Computed values

The (10-10) surface of Nb2CN (space group R-3m) (5.4 Å film) was studied in DFT (PBEsol), where its work function equals 4.28 eV. The (11-20) surface plane of Ba₂N (dibarium nitride) (space group R-3m) (film thickness 9.8 Å) was studied in r2SCAN meta-GGA, where its work function equals 2.15 eV. A nanosheet of GePbTe₂Tl₂ (space group R3m) (1 layer thick) was studied in DFT-LDA (remark: doubtful), where its work function equals 5.34 eV. A nanosheet of AlI₂Pd₅ (space group I4/mmm) (1 layer thick) was studied in DFT (PBE), where its work function equals 4.35 eV. the hexagonal tungsten disilicide (0001) surface (space group P6₂22) (film thickness 13.3 Å) was studied in DFT-LDA, where its work function equals 4.42 eV. In experiments on WSi2 (I4/mmm), the work function is 4.7 eV (approximate mid-value of reported values). Within DFT (PBE), the H₄MnNa (010) surface (space group Cmmm) (film thickness 6.8 Å) is found to have a work function of 4.55 eV. Within DFT (PBEsol), the (11-20) surface of In2AlP2Sb (space group P-3m1) (5.7 Å film) is found to have a work function of 4.43 eV. Within DFT (PBEsol), the rhombohedral antimony (0001) surface (film thickness 7.4 Å) (remark: doubtful) is found to have a work function of 4.37 eV. Measurements on Sb (R-3m) find a work function of 4.56 eV (approximate, photoelectric threshold). Within DFT (PBEsol), the (0001) surface of hcp La (space group P63/mmc) (11.9 Å film) is found to have a work function of 3.32 eV. Experimentally, La (α, hexagonal, P63/mmc) has a work function of 3.5 eV. Within SCAN, a Sb-on-Se substitution (site 3 of 3) in a sheet of Hf₂S₃Se₃Sn (1 of 9 replaced) (remark: doubtful) is found to have a work function of 5.56 eV. the HfN₃Zr₂ (110) surface (space group I4/mmm) (film thickness 4.6 Å) was studied in rev-vdW-DF2, where its work function equals 2.81 eV. A (100) slab of NiGe (nickel germanide) (thickness t ≈ 8 Å) was studied in DFT-LDA, where its work function equals 4.88 eV.